When a (100)-oriented film of RuIn3 (ca. 10 Å thick, outermost indium exchanged for thallium) is calculated with HSE06, the net spin moment is 0.16 μB per atom.
We ran PBEsol+SOC on the (11-20) face of Mg2NiO3 in P-3m1, no. 164 (film 4.5 angstroms in thickness) and found that its net spin moment is 0.22 μB per atom.
We ran PBEsol on the (10-11) face of Co2Cu2Al in R-3m, no. 166 (film 4.4 angstroms in thickness) and found that its net spin moment is 0.50 μB per atom.
We ran HSE06 on the (110) surface of Sc5MnCu4 in P4/mmm (4.5 Å film) (remark: doubtful) and found that its net spin moment is 0.28 μB per atom.
When LaPuBr6 in P-3, no. 147 is calculated with BEEF-vdW, the net spin moment is 0.62 μB per atom.
We ran rVV10 on a sheet of CoS2O6F2 in P-3 (2 layers) and found that its net spin moment is 0.27 μB per atom.
When the (100) face of SFRO (Sr2FeReO6) in I4/m, no. 87 (film 11.0 angstroms in thickness) is calculated with r2SCAN+rVV10 (remark: doubtful), the net spin moment is 0.30 μB per atom.
When the (100) surface of Co3Ni8 in C2/m (3.8 Å film) is calculated with PBEsol, the net spin moment is 1.03 μB per atom.
We ran HSE06 on the (010) face of FePd5 in Cmmm, no. 65 (film 5.7 angstroms in thickness) and found that its net spin moment is 0.94 μB per atom.
When TiMnO4 in I-4m2 is calculated with PBEsol+SOC, the net spin moment is 0.50 μB per atom.
We ran r²SCAN on Ti6V6Cr2Cu in Fmmm, no. 69 (remark: doubtful) and found that its net spin moment is 0.43 μB per atom.
When the (11-20) face of RhCo3Pt in R3m, no. 160 (film 6.5 angstroms in thickness) is calculated with r²SCAN, the net spin moment is 1.47 μB per atom.